At the r²SCAN level, a neutral Tl vacancy (site 2 of 2) in CsRbTl2I4 (space group P2/m) (32-atom cell) shows an average outward breathing displacement of the defect's nearest neighbours of 0.077 angstrom and a maximum host-atom displacement of 0.146 angstrom. At the PET-OMat-S (machine-learned potential) level, Cd4SnS4Se (space group R3m) shows a bulk modulus of 62 GPa. At the PBEsol level, a (110) slab of CaLaYAg (space group P4mm) (t_film = 12.8 Å) shows a γ_surf of 0.81 J m-2. At the HSEsol level, a (10-11) slab of Ta2MoN3 (space group P-62m) (t_film = 9.7 Å) shows a vacuum work function of 4.11 eV. According to HSE12s, Sc9NbGe6 (space group P1) (intermediate pair configuration) (remark: doubtful: the average over energy may be far from the value at the Fermi level itself, and can even change the other way) has a N(E) within ~0.4 eV of EF of 0.463 states/eV per atom. At the HISS level, Ru2Ni3Al5 (space group Cmmm) shows a N(E) within ~0.2 eV of EF of 0.305 states/eV per atom. At the HSE06 level, a (100) slab of Sr2ZnWO6 (strontium zinc tungstate) (space group I4/m) (t_film = 5.5 Å) shows a γ_surf of 0.86 J m-2. According to PBEsol, a neutral native silicon interstitial in Sn2GeSi5 (space group P3m1) (64-site supercell) has a calculated energy of the lowest unoccupied state relative to the highest occupied state of 0.000 eV. At the PBEsol level, a neutral gallium-on-tin antisite (4-fold site) in Sr2Cu4GaSn3 (space group P-4m2) (30 atoms per supercell, pure elements as reference) (remark: doubtful) shows a formation enthalpy of 0.13 eV. According to r²SCAN, a neutral silver-on-platinum antisite (6-fold site) in Pt7Ag6 (space group R-3m) (52-atom host supercell, Ag-rich regime) (remark: doubtful) has a formation enthalpy of 0.44 eV. According to r2SCAN+SOC, an yttrium atom occupying a gold lattice site in delta-AuSn (space group P6_3/mmc) (1 of 16 replaced) (remark: doubtful: it includes the strain energy of another functional's geometry) has a ΔE_sub of -0.31 eV. At the PET-OMAD-S (machine-learned potential) level, La8Ag2Al (space group C2/m) shows a Hill-averaged shear modulus GH of 9.78 GPa, a VRH-averaged elastic modulus E of 27.05 GPa, an isotropic Poisson ratio (VRH) of 0.383, a longitudinal sound velocity vl (polycrystalline) of 2.727 km s⁻¹, a vt (polycrystal) of 1.189 km s⁻¹ and a θD from elastic constants of 129.3 K. According to SevenNet-l3i5 (machine-learned potential), CsKTi2O12I2 (space group C2) has an atomic volume of 17.2 Å³/atom. According to r²SCAN, a neutral Sc vacancy (13-fold site) in Sc8AgGa2 (space group C2/m) (33-atom cell, from the pure elements) (remark: doubtful: a label or description may not fit the structure that was computed) has a formation enthalpy of 0.95 eV. At the SCAN level, Sc5SiSe2S2 (space group C2/m) (remark: doubtful: it includes the strain energy of another functional's geometry) shows an energy of mixing ΔE_mix (reference states: Sc5SiSe4 and Sc5SiS4, both in space group I4/m) of 9.521 meV/atom. At the PET-MAD-S 1.6 (machine-learned potential) level, a molybdenum atom occupying a niobium lattice site in Zr3NbN4 (space group R-3m) (1 of 4 replaced) shows a ΔE_sub of 1.92 eV.